{"formula": "Sb₂Te₃", "case": "Sb primary knock-on atom (PKA), quintuple-layer tetradymite, 6 bonded Te, 140 atoms at 0 K with the r2SCAN+rVV10 lattice, PKA direction roughly 3° from [0001̄], 49° from pointing at a bonded neighbour, its line passing 2.3 Å from the Sb atom 4.0 Å ahead, a single 5.76 eV recoil event", "xc": "r²SCAN molecular dynamics", "remark": "an atom ends near the limit at which its site counts as vacant", "final N_vac(Sb)": 1, "final N_vac(Te)": 0.00}